formula & space group & case & functional & result & experiment \\
\hline
Zr$_{2}$TaSi$_{2}$ (zirconium tantalum silicide) & Immm, #71 & - & r²SCAN & volume 18.0 Å³/atom & - \\
Li$_{3}$CaMgPN$_{4}$ & P2$_{1}$/m, #11 & - & HSEsol & formation energy -0.94 eV/atom & - \\
Sc2HfFe5Co & P-3m1 & - & r²SCAN & largest atomic moment 2.57 μB; magnetisation 0.92 T; size of the spin polarisation at Fermi level 19 %; lead of parallel spins over the best other order 121 meV per magnetic atom & - \\
ZnHfZrN$_{3}$ (zinc hafnium zirconium nitride) & R3m, #160 & - & r²SCAN & formation energy -1.39 eV/atom & - \\
Zn$_{5}$In$_{4}$As$_{4}$Te$_{5}$ & Cmc2$_{1}$, #36 & (100)-oriented surface & r²SCAN+rVV10 & surface energy 0.50 J/m2 & - \\
LiBiO$_{3}$ (lithium bismuth oxide) & R3c, #161 & - & HSE06 & calculated least direct gap 2.01 eV & LiBiO3 (Pccn): optical gap 1.7 eV (diffuse reflectance) \\
Ba4Bi2Te & I-42d & (213) surface & r²SCAN+rVV10 & surface energy 0.61 J/m2 & - \\
PaNiRhGa2 & P4/nmm & - & r²SCAN & density 10.66 g/cm³; energy above competing phases 44 meV/atom; cohesive energy 5.06 eV/atom; states at Fermi level 0.62 per eV per atom & - \\